Q: What does r²SCAN+rVV10 give for Tl₂MgBr₄ (I4/mmm)?
A: The net magnetic moment μ is 0.00 μ_B/atom.

Q: What does r²SCAN+rVV10 give for InGeSe₃ (R-3)?
A: The net magnetic moment μ is 0.00 μ_B/atom.